Li<sub>12</sub>BiSb<sub>3</sub> in Pm-3m, No. 221; PBEsol+D3(BJ) (remark: doubtful: it includes the strain energy of another functional's geometry); energy of mixing from Li3Sb and Li3Bi in the Fm-3m structure 1.098 meV/atom